Computed values

Within optB88-vdW//rev-vdW-DF2, the reaction Al(CH3CH(CH2)CH3)3* → Al(CH3CH(CH2)CH3)2* + CH3CH(CH2)CH3* on Al-terminated RuAl(100) precovered with 1.9 Me-amd per nm² (1.61 nm² cell, Me-amd: N,N'-dimethylacetamidinate) (remark: the same calculation in rev-vdW-DF2 missed its lab check on clean surfaces' barriers; the barrier may be far too high, as the path may not begin at the reactant's lowest pose; the saddle has no imaginary mode on a rigid slab; any barrier to entering the layer is left out) is found to have a saddle-point energy with respect to the gaseous reactant of -1.08 eV.
Within a collision-limit estimate on r2SCAN-D4//PBE0-D3(BJ), the gas-phase reaction Ge(C5Me5)2 → Ge(C5Me5) + C5Me5 (remark: not checked against measurements) is found to have a common logarithm of an upper bound on the high-pressure-limit rate constant in s⁻¹ at 200 °C of -4.8, a common logarithm of an upper bound on the high-pressure-limit rate constant in s⁻¹ at 300 °C of -0.4 and a common logarithm of an upper bound on the high-pressure-limit rate constant in s⁻¹ at 400 °C of 2.6.
Within rev-vdW-DF2, the TS geometry for migration of atomic fluorine into the PtSi(011) surface terminated by Si (axes b < a < c, the most weakly bound atom of an adsorbed layer of 5.1 F atoms/nm² (4 per cell), with the others left on the surface, between its most stable site up to 2.37 Å deep and that 2.37 to 4.73 Å deep) is found to have a Δr_max of the host atoms (due to all F in the cell) of 0.84 Å and an energy needed to deform the host lattice to accommodate all F atoms in the cell of 2.97 eV.
The recoil ejection of GeH from the surface of Ge(100)-(2×1) with 0.5 ML SH and 0.5 ML H, one of each on every dimer, SH on the same side of every dimer in the row (kick along the outward normal to the group GeH as a whole, which has 3 Ge-Ge bonds to the surface and whose Ge lies 2.34 Å below the highest atom, 1.28 nm² cell at 0 K) was studied in HSE06 on r2SCAN geometries (remark: the same calculation in r2SCAN missed its lab check on differences between elements' cohesive energies), where its unrelaxed binding energy of GeH (cost of removal as a neutral unit, all atoms fixed) equals 5.80 eV.
The Hf_Al-Zn_Al associate in wurtzite AlN in P6₃mc, #186 (charge +1, spin 1/2, about Cs symmetry, nucleus: Al with 4 N at 1.87 to 1.90 Å, 1.9 Å from the atom with the most spin) was studied in DD-PBE0 on HSE06 geometries, where its ²⁷Al nuclear quadrupole coupling constant (NQCC) equals 4.75 MHz and its N↑ − N↓ in the atom's Voronoi cell equals -0.002 electrons.
Within rev-vdW-DF2, TaF₅ adsorbed on Cl-precovered (7.9 nm⁻²) Si-terminated TaSi₂(101̄2) (1.53 nm² cell) (remark: the surface itself rearranges; the layer rearranges into a lower form than its reference; may include a further rebuilding of the surface) is found to have a r_max(Ta–F), adsorbate-internal bonds of 1.91 Å.
the reaction of HCl with In(NH₂)₂(NH₃)–NHIn(NH₂)₂(NH₃) (model compound for InN) that cleaves the In–N linkage in aqueous solution (3 further explicit waters, etchant at 1 mol/L, its parts already together, a path on which the metal first binds the new group) was studied in ωB97M-V/SMD//B3LYP-D4 (remark: this method missed its lab check; the metal has fewer neighbors than in many solids, so may react far more easily than its film; the metal may hold too few waters; ωB97M-V's barriers on metals are below measured ones; forms with a further bridge, which can be much lower, were left out), where its free energy of activation ΔG_act (25 °C, max. rise from reactants or any prior minimum) equals 64.9 kJ mol⁻¹ and its log10 of the pseudo-first-order Eyring rate constant per bond in s⁻¹ at 25 °C and 1 mol/L preassociated etchant equals 1.4.
An O atom (bonded to 3 Ga; 3.10 Å from the defect) at an O vacancy (charge 0; the missing O was bonded to 3 Ga; nearest metals Ga at 1.5 Å, Ga at 1.6 Å, Ga at 2.4 Å, In at 3.4 Å and Ga at 3.4 Å) in non-crystalline In-Ga oxide of metal composition In:Ga = 1:1 was studied in LAK on r2SCAN geometries (remark: such values missed their lab check; a learned potential made the glass), where its C_Q (e²qQ/h) of ¹⁷O equals 5.71 MHz.
substitutional N on an O site near the amorphous HfO₂/amorphous InGaZn₄O₇ interface (2.8 Å into the amorphous HfO2 from interface 2, at a site bonded to 3 Hf + 1 Zn, Fermi level at the VBM of amorphous InGaZn4O7, against N2 molecules and O2 molecules) was studied in r2SCAN (remark: one site in one model; includes a wider rearrangement of the stack; not converged with the cell's size; not checked against measurements), where its ΔE_f, charge state +5 equals -0.17 eV, its ΔE_f, charge state +4 equals 0.93 eV and its ΔE_f, charge state +1 equals 3.66 eV.
an unsupported (100) nanosheet comprising 6 cationic layers of antipolar Pbca-Hf₀.₅Zr₀.₅O₂ (indexed on a 10.0 × 5.2 × 5.1 Å cell, Hf and Zr in alternate planes, with 1 NH3 taken up on each face per 27 Å² cell) was studied in r2SCAN+rVV10 (remark: not checked against measurements), where its avg. bond length (cation layer no. 1 from the surface, top/bottom avg.) equals 2.114 Å, its avg. bond length (cation layer no. 2 from the surface, top/bottom avg.) equals 2.138 Å and its avg. bond length (cation layer no. 3 from the surface, top/bottom avg.) equals 2.143 Å.
Within HSE06 ΔSCF on r2SCAN+rVV10 geometries, a Ni atom (in C5H7NiO2; bonded to 2 O, and to 2 Si of the surface) of the adsorbed product of the step Si-H* + Ni(acac)2 → Si-Ni(acac)* + Hacac on (2×1)-reconstructed Si(100) surface with each dimer atom capped by one H (coverage 0.85 per nm²) (remark: its lab check passed, but had no case like this; its calibration, in a metal, may not carry over; the product may have lower forms; less sure for a transition metal in a compound) is found to have an E_B(Ni 2p3/2) (adsorbate-free surface E_vac = 0, calibrated to one experimental line) of 857.60 eV.
Within HSE06 on r2SCAN geometries, a primary knock-on antimony atom in GaSb in F4̄3m, #216 (bonded to 4 Ga, 144-atom cell at 0 K, kicked along [1 0.08 0.09], 55° from pointing at a bonded neighbour, on a line that passes 1.6 Å from the Ga atom 4.8 Å ahead, one trajectory after a recoil of 13.1 eV) (remark: not checked against measurements; the atoms were still rearranging at a trajectory's end) is found to have a total formation energy of the relaxed residual defects of 1.55 eV.